At the r2SCAN+rVV10 level, the Mg₄Sc₅Ni(1 0 1) surface (P4/mmm) (12.6 Å thick film) shows a near-Fermi-level density of states (DOS, window half-width ≈ 0.2 eV) of 0.859 states/eV per atom, a degree of spin polarisation around EF of 21.08 % and a maximum local spin moment of 0.621 Bohr magnetons.

At the HSE12s level, the double perovskite Sr₂ScSbO₆(0 1 0) surface (P2₁/c) (11.4 Å thick film) shows a calculated band gap of 4.15 eV.

At the r²SCAN level, silver incorporated on the gold sublattice (Ag(Au)) in AuCu₂ (P6₃/mmc) (25% Ag doping) shows a lattice parameter a of 4.881 Å, a lattice parameter c of 7.819 Å, a mean distance between the dopant and its 16 nearest neighbours of 2.873 Å and a change in average atomic volume of 0.075 %.

According to optPBE-vdW, a neutral palladium monovacancy (V(Pd)) in Cs₂PdH₂ (I4/mmm) (25-atom host supercell, chemical potentials taken from the elemental phases) (remark: doubtful: it includes the strain energy of another functional's geometry) has a ΔEf of 0.84 eV.

At the MACE-MPA-0 (machine-learned potential) level, gold incorporated on the nickel sublattice (Au(Ni)) in Zr₃CoNiSi₃ (Amm2) (1-in-6 replacement) shows a substitution energy of 1.18 eV.

At the r²SCAN level, Au substituting for Co (next to 8 Co and 4 Ni) in Co5Ni4 (I4/mmm) (1 in 15) (remark: doubtful) shows a net μ_spin per cell of 34.24 Bohr magnetons.

At the LDA level, a sheet of Pt₂Se₃Te (Pm) (thickness of 3 layers) shows a near-Fermi-level density of states (DOS, window half-width ≈ 0.2 eV) of 0.228 states/eV per atom.

According to r2SCAN+D3(BJ), PtPd₃Se₈ (C2/m) has a D_calc of 7.946 g/cm3, an average nearest-neighbor distance of 2.512 Å, a lattice parameter a of 9.853 Å, a b-axis length of 7.486 Å, a lattice parameter c of 8.142 Å and a β (conventional cell) of 127.1 deg.

According to r²SCAN, Ir₄CuPd₃ (C222) has a bulk modulus K of 278 GPa.

At the BEEF-vdW level, the ilmenite zinc metastannate(11-20) surface (10.6 Å thick film) (remark: doubtful: it includes the strain energy of another functional's geometry) shows a surface energy γ of 1.13 J/m2.

At the r²SCAN level, the (100) surface of Cu2BSe3 (Cmc21) (5.5 Å film) shows a calculated band gap of 0.00 eV.

According to PBEsol+DMFT, TaVFe₂P₂ (Pmn2₁) has a long-time d-shell moment in the paramagnet (maximum over sites) of 0.306 Bohr magnetons, a largest instantaneous d-electron local moment of 1.877 Bohr magnetons and a mass enhancement factor of 1.310.

At the r²SCAN level, the SrLa₂(10-10) surface (P-3m1) (9.8 Å thick film) (remark: doubtful) shows a near-Fermi-level density of states (DOS, window half-width ≈ 0.2 eV) of 1.442 states/eV per atom.

According to PBEsol, TiPdZnAl (F-43m) has a near-Fermi-level density of states (DOS, window half-width ≈ 0.4 eV) of 0.648 states/eV per atom.

According to r²SCAN, CaCu₂Au₂Al₈ (C2/m) has a mean atomic volume of 16.2 Å^3/atom.

According to PET-OMat-S (machine-learned potential), a neutral hafnium monovacancy (V(Hf)) in Ti₂Hf₂MoC₅ (R-3m) (40-atom host supercell, chemical potentials taken from the elemental phases) has a ΔEf of 6.92 eV.

At the LDA level, the heazlewoodite-type trinickel diselenide(10-10) surface (8.6 Å thick film) shows a work function φ of 4.97 eV.

At the HSE03 level, the Ru₃Pt₂Ni(0 1 0) surface (Cm) (4.1 Å thick film) shows a magnetic moment per atom of 0.86 μB per atom.

At the PET-OMat-S (machine-learned potential) level, MnRu₇Si₄ (Cm) (pair arrangement: intermediate) shows an energy of the pair relative to the two isolated defects of -0.098 eV.

According to GAM, cadmium incorporated on the magnesium sublattice (Cd(Mg)) in MgMnSn (P4/nmm) (1-in-8 replacement) (remark: doubtful: it includes the strain energy of another functional's geometry) has a substitution energy of 0.12 eV.

According to r2SCAN+rVV10, ReOCl4 (I4) has a lattice parameter a of 8.349 Å and a lattice parameter c of 3.979 Å.

According to HSE06, Co substituting for Ni (12-fold site) in TiNi5Si (P4/mmm) (1 in 20) has a near-Fermi-level density of states (DOS, window half-width ≈ 0.4 eV) of 0.108 states/eV per atom.

At the HSE06 level, Re₂Al (I4/mmm) shows a near-Fermi-level density of states (DOS, window half-width ≈ 0.4 eV) of 0.365 states/eV per atom.

At the PBEsol level, C substituting for N (site 2 of 2) in Ti4N3 (I4/mmm) (16.7% C) shows a near-Fermi-level density of states (DOS, window half-width ≈ 0.4 eV) of 0.546 states/eV per atom.

At the BEEF-vdW level, Mo substituting for Nb in Nb2GaC MAX phase (P63/mmc) (1 in 16) shows a near-Fermi-level density of states (DOS, window half-width ≈ 0.4 eV) of 0.421 states/eV per atom.

According to HSE06, the Fe₅Pt₄Ni(1 1 0) surface (Pmmm) (4.3 Å thick film) has a magnetic moment per atom of 1.98 μB per atom.

According to r2SCAN+rVV10, the (100) surface of W2CoPt (I4/mmm) (5.6 Å film) has a calculated band gap of 0.00 eV.

At the MS-PBEl level, NaLiAg₄Cl₆ (Cmmm) shows an orientationally averaged effective hole mass (harmonic average) of 0.855 mₑ.

At the mBEEF level, Hf₄Ti₃C₂N₅ (R3m) shows a near-Fermi-level density of states (DOS, window half-width ≈ 0.4 eV) of 0.298 states/eV per atom.

According to WC, the IrCu₂(0001) surface (P-3m1) (18.8 Å thick film) has a work function φ of 5.25 eV.

According to PBEsol, a neutral manganese-on-gallium antisite defect (Mn(Ga)) in MnFeGa (I4mm) (27-atom host supercell, chemical potentials taken from the elemental phases) (remark: doubtful: the cells may be in different spin or electronic states, so their differences needn't come from the stated change) has a ΔEf of 0.32 eV.

According to r2SCAN+rVV10, a neutral carbon interstitial (Cᵢ) in Y₄GeBiSe₂ (P2/m) (supercell size: 32 atoms) has a near-Fermi-level density of states (DOS, window half-width ≈ 0.4 eV) of 0.278 states/eV per atom.